Task: estimate the r2SCAN ΔSCF result for an In atom (with a share of the trapped electrons; neighbours O at 2.05, 2.20, 2.30 and 2.50 Å; nearest metal In at 2.90 Å; 3.86 Å from the defect) at interstitial H (charge -1; as a hydroxyl; nearest metals In at 2.7 Å, In at 2.9 Å, In at 2.9 Å, In at 3.0 Å and In at 3.2 Å) in a-In₂O₃ (remark: not checked against measurements; a learned potential made the glass; the structure isn't a minimum in HSE06; it may ionize in a larger cell; metals trap two of the electrons, and in HSE06 such forms are almost never as stable as charge +1; includes a lasting rearrangement of the glass; without the cell's charged background, about 0.2 eV higher per unit of positive charge).
Answer: EB(In 3d) − ⟨EB(In 3d, defect-free film)⟩ -0.39 eV

Task: estimate the r2SCAN ΔSCF result for an In atom (with a share of the trapped electrons; neighbours O at 2.13, 2.25, 2.29 and 2.64 Å; nearest metal In at 2.85 Å; 1.93 Å from the defect) at an O vacancy holding one H (charge -1; as H on metal; the missing O was bonded to 2 In and 1 Ga; nearest metals In at 1.9 Å, Ga at 1.9 Å, In at 2.1 Å, Zn at 3.9 Å and Zn at 3.9 Å) in amorphous InGaZnO4 of low density (5.53 g/cm³) (remark: not checked against measurements; a learned potential made the glass; metals trap two of the electrons, and in HSE06 such forms are almost never as stable as charge +1; without the cell's charged background, about 0.2 eV higher per unit of positive charge).
Answer: EB(In 3d) − ⟨EB(In 3d, defect-free film)⟩ -0.12 eV

Q: What does r2SCAN ΔSCF give for an In atom (with a share of the trapped electrons; neighbours O at 2.12, 2.19, 2.26 and 2.32 Å; nearest metal Ga at 2.67 Å; 1.79 Å from the defect) at an O vacancy (charge 0; the missing O was bonded to 3 In and 1 Ga; nearest metals In at 1.8 Å, Ga at 1.9 Å, In at 2.6 Å, In at 3.4 Å and In at 3.6 Å) in amorphous In-Ga-Zn oxide (In:Ga:Zn = 2:1:1) (remark: not checked against measurements; a learned potential made the glass)?
A: The EB(In 3d) − ⟨EB(In 3d, defect-free film)⟩ is -0.37 eV.

Task: estimate the HSE06 ΔSCF on r2SCAN geometries result for the nearest metal to an H on metal at an O vacancy holding one H (charge +1) in amorphous oxide of In and Zn in the atomic ratio 5:1 (remark: not checked against measurements; a learned potential made the glass; without the cell's charged background, about 0.2 eV higher per unit of positive charge).
Answer: In 3d core-level shift (CLS) averaged over 4 In sites and referenced to the mean In binding energy in the defect-free film 0.26 eV, lowest In 3d binding energy shift among 4 In sites with respect to the In average in the defect-free film -0.25 eV and In 3d BE shift vs. the defect-free film's In mean (highest of 4 sites occupied by In) 0.46 eV

Task: estimate the HSE06 ΔSCF on r2SCAN geometries result for an In atom (with a share of the trapped electrons; neighbours O at 2.16, 2.17 and 2.17 Å; nearest metal In at 2.93 Å; 3.91 Å from the defect) at interstitial H (charge -1; as a hydroxyl; nearest metals Zn at 2.5 Å, Zn at 2.5 Å, Zn at 2.6 Å, In at 2.6 Å and In at 2.6 Å) in amorphous oxide of In and Zn in the atomic ratio 1:1 (remark: not checked against measurements; a learned potential made the glass; metals trap two of the electrons, and in HSE06 such forms are almost never as stable as charge +1; without the cell's charged background, about 0.2 eV higher per unit of positive charge).
Answer: EB(In 3d) − ⟨EB(In 3d, defect-free film)⟩ -0.13 eV

Task: estimate the LAK ΔSCF on r2SCAN geometries result for an In atom (neighbours O at 2.16, 2.21, 2.23, 2.24 and 2.37 Å; H at 1.87 Å; nearest metal Ga at 3.12 Å; 1.87 Å from the defect) at interstitial H (charge -1; as H on metal; nearest metals In at 1.9 Å, In at 2.0 Å, Ga at 2.8 Å, Ga at 3.0 Å and In at 3.5 Å) in In-Ga-Zn oxide (amorphous, 3:2:1 metal atomic ratio) (remark: not checked against measurements; a learned potential made the glass; the structure isn't a minimum in HSE06; usually not the lowest form at this charge; without the cell's charged background, about 0.2 eV higher per unit of positive charge).
Answer: EB(In 3d) − ⟨EB(In 3d, defect-free film)⟩ 0.07 eV

Q: What does LAK ΔSCF on r2SCAN geometries give for the nearest metal to an H on metal at an O vacancy holding two H (charge 0) in In-Ga-Zn oxide (amorphous, 4:1:1 metal atomic ratio) (remark: not checked against measurements; a learned potential made the glass; most sites include a lasting rearrangement of the glass)?
A: The In 3d core-level shift (CLS) averaged over 5 In sites and referenced to the mean In binding energy in the defect-free film is 0.02 eV, the lowest In 3d binding energy shift among 5 In sites with respect to the In average in the defect-free film is -0.55 eV, the In 3d BE shift vs. the defect-free film's In mean (highest of 5 sites occupied by In) is 0.35 eV and the In 3d XPS BE shift variability between sites where the probed atom is In (1 SD, n = 5) is 0.35 eV.

Q: What does r2SCAN ΔSCF give for an In atom (neighbours O at 2.00, 2.11, 2.13, 2.22 and 2.46 Å; nearest metal Ga at 2.89 Å; 2.68 Å from the defect) at an O vacancy (charge +2; the missing O was bonded to 2 In and 1 Zn; nearest metals Zn at 2.2 Å, In at 2.3 Å, In at 2.7 Å, Zn at 3.2 Å and In at 3.3 Å) in In-Ga-Zn oxide (amorphous, 5:1:3 metal atomic ratio) (remark: not checked against measurements; a learned potential made the glass; without the cell's charged background, about 0.2 eV higher per unit of positive charge)?
A: The EB(In 3d) − ⟨EB(In 3d, defect-free film)⟩ is 1.05 eV.